Simulation summary

rev-vdW-DF2 predicts that a Ca atom occupying a Lu lattice site (Ca_Lu) in LuCuSi (No. 194) (1 in 8) has a density of states within about 0.4 eV of the Fermi energy of 0.345 states/eV per atom.
DFT (PBEsol) predicts that a Sn atom occupying an Al lattice site (Sn_Al) in La5GaAl2 (No. 140) (1 in 8) (remark: doubtful: the cells may differ in a second way, such as a distortion that only some of them made, so their differences needn't come from the stated change) has a density of states within about 0.4 eV of the Fermi energy of 1.021 states/eV per atom.
hybrid DFT (HSE06) predicts that a neutral missing Co atom (v_Co) in RuCo2PtAl4 (No. 166) (32-atom cell) has a density of states within about 0.4 eV of the Fermi energy of 0.211 states/eV per atom.
optB86b-vdW predicts that a Sr atom occupying a Ca lattice site (Sr_Ca) in Ca2RhAl3 (No. 166) (1 in 8) has a density of states within about 0.4 eV of the Fermi energy of 0.520 states/eV per atom.
DFT (LDA) predicts that Au substituting for Ru in LaRuSi2 (P21/m) (1 in 8) has a density of states within about 0.4 eV of the Fermi energy of 0.431 states/eV per atom.
hybrid DFT (HSE06) gives a neutral missing Rh atom (Va_Rh) (next to 8 Rh and 4 V) in VRh6Ga (No. 123) (32-atom cell) a density of states within about 0.4 eV of the Fermi energy of 0.537 states/eV per atom.
DFT (PBEsol) gives Ca2AlO4 (I4/mmm) a density of states within about 0.4 eV of the Fermi energy of 0.735 states/eV per atom.
DFT (PBEsol) gives a Ga atom occupying a Ge lattice site (Ga_Ge) (site 1 of 3) in La2Ni3AlGe4 (No. 115) (25% Ga) a density of states within about 0.4 eV of the Fermi energy of 0.470 states/eV per atom.
r2SCAN+SOC gives YbCuPbSe3 (No. 63) a density of states within about 0.4 eV of the Fermi energy of 1.787 states/eV per atom.
DFT (LDA) gives Fe4RuSi7 (No. 139) (close pair) a density of states within about 0.4 eV of the Fermi energy of 0.508 states/eV per atom.
DFT (LDA) predicts that Mo substituting for Ta (site 2 of 3) in TiTa5C3 (R3) (1 in 20) has a density of states within about 0.4 eV of the Fermi energy of 0.494 states/eV per atom.
r2SCAN+D3(BJ)-ATM predicts that a neutral missing N atom (v_N) (next to 3 Mg and 3 Ta) in Mg5Ta3N8 (No. 166) (32-atom cell) has a density of states within about 0.4 eV of the Fermi energy of 0.180 states/eV per atom.
DFT (PBEsol) gives an Al atom occupying a Ge lattice site (Al_Ge) in MgPt7Ge2Bi2 (No. 69) (1 in 4) a density of states within about 0.4 eV of the Fermi energy of 0.554 states/eV per atom.
optB88-vdW predicts that Pd3CuZn2 (No. 123) has a density of states within about 0.4 eV of the Fermi energy of 0.285 states/eV per atom.
DFT (PBEsol) predicts that PbSi3 (No. 115) has a density of states within about 0.4 eV of the Fermi energy of 0.092 states/eV per atom.
HSE12s gives neutral antisite vanadium on the Ta sublattice in TaVAl (No. 74) (36-atom cell) a density of states within about 0.4 eV of the Fermi energy of 0.600 states/eV per atom.